Computed values

| Crystal | Symmetry | Case | Method | Remark | Result |
|---|---|---|---|---|---|
| monoclinic As₂O₂Se₂Sr₂Te | C2/m | - | r2SCAN meta-GGA | doubtful | ⟨ε_∞⟩ 12.59; polarization-averaged long-wavelength refractive index 3.548 |
| CsKAuP | P21/m | - | DFT (PBEsol) | doubtful | ⟨ε_∞⟩ 7.292; polarization-averaged long-wavelength refractive index 2.700 |
| rhombohedral AgBiCl₆CuK | R3 | - | DFT (PBEsol) | - | ⟨ε_∞⟩ 3.599; polarization-averaged long-wavelength refractive index 1.897; signed birefringence (n_ε − n_ω) -0.317 |
| rhombohedral sodium scandium chloride (Na₃ScCl₆) | R3̄ | - | DFT (PBEsol) | - | ⟨ε_∞⟩ 2.853; polarization-averaged long-wavelength refractive index 1.689; signed birefringence (n_ε − n_ω) 0.048 |
| TlAlMo2O8 | P-3m1 | - | DFT-LDA | - | ⟨ε_∞⟩ 3.439; polarization-averaged long-wavelength refractive index 1.854; signed birefringence (n_ε − n_ω) -0.061 |
| monoclinic Ba₃N₂S₂Sr₂ | Cm | - | DFT (PBEsol) | doubtful | ⟨ε_∞⟩ 6.505; polarization-averaged long-wavelength refractive index 2.550 |
| Mg3ZnSi2O8 | R-3m | - | r²SCAN+D3(BJ) | - | ⟨ε_∞⟩ 3.091; polarization-averaged long-wavelength refractive index 1.758; signed birefringence (n_ε − n_ω) -0.027 |
| orthorhombic barium indium antimonide (BaInSb) | Cmc2₁ | - | DFT (PBEsol) | doubtful | ⟨ε_∞⟩ 15.65; polarization-averaged long-wavelength refractive index 3.956 |
| rhombohedral cadmium hafnium oxide (CdHfO₃) | R3̄ | - | r²SCAN+D3(BJ) | - | ⟨ε_∞⟩ 4.290; polarization-averaged long-wavelength refractive index 2.071; signed birefringence (n_ε − n_ω) -0.082 |
| monoclinic O₄SbV | C2 | - | AK13 | - | ⟨ε_∞⟩ 4.058; polarization-averaged long-wavelength refractive index 2.014 |
| orthorhombic ordered AlP₀.₂As₀.₄Sb₀.₄ | Imm2 | - | DFT (PBEsol) | doubtful | ⟨ε_∞⟩ 10.50; polarization-averaged long-wavelength refractive index 3.240 |
| orthorhombic ordered Mg₀.₂Cd₀.₈S₀.₄Se₀.₆ | Imm2 | biaxial ε_∥ = +3%, (001) plane | DFT (PBEsol) | doubtful | ⟨ε_∞⟩ 6.693; polarization-averaged long-wavelength refractive index 2.587 |
| GaSiO3 | P-31m | - | AM05 | - | ⟨ε_∞⟩ 3.470; polarization-averaged long-wavelength refractive index 1.863; signed birefringence (n_ε − n_ω) 0.077 |
| orthorhombic potassium titanium fluoride (KTiF₅) | Immm | - | SG4 | - | ⟨ε_∞⟩ 2.089; polarization-averaged long-wavelength refractive index 1.445 |
| cubic cesium sodium aluminum bromide (Cs₂NaAlBr₆) | Fm3̄m | - | r²SCAN+D3(BJ) | - | ⟨ε_∞⟩ 3.093; polarization-averaged long-wavelength refractive index 1.759; signed birefringence (n_ε − n_ω) 0.000 |
| tetragonal AgB₂CuS₄ | I4̄ | - | r²SCAN+D4 | - | ⟨ε_∞⟩ 7.492; polarization-averaged long-wavelength refractive index 2.737; signed birefringence (n_ε − n_ω) -0.101 |